Calculated properties

When Hf$_{2}$GeO$_{6}$ (Immm) is calculated with r²SCAN (remark: doubtful: it includes the strain energy of another functional's geometry), the formation energy from the elements is -2.77 eV per atom.
When Zr$_{3}$Tl (Pm$\bar{3}$n) is calculated with PBEsol, the formation energy from the elements is -0.19 eV per atom.